Q: What does r2SCAN give for VCo2Ni6Si2 (Immm)?
A: The density is 7.88 g/cc, the cohesive energy is 4.94 eV/atom and the total density of states (TDOS) at E_F is 0.554 per eV per atom.

Q: What does r²SCANh give for Zn₂W₃O₈ (zinc tungsten oxide) (P6₃mc, hexagonal)?
A: The formation energy per atom is -2.0 eV/atom.

Q: What does r2SCAN give for CsSr₄YAs₄ (cesium strontium yttrium arsenide) (P2₁/c, monoclinic)?
A: The density is 4.35 g/cc, the energy relative to the most stable decomposition products is 111 meV per atom and the cohesive energy is 3.57 eV/atom.

Q: What does r2SCAN give for calcium zirconium selenide (CaZrSe₃) (P2/m, monoclinic)?
A: The formation energy per atom is -1.9 eV/atom.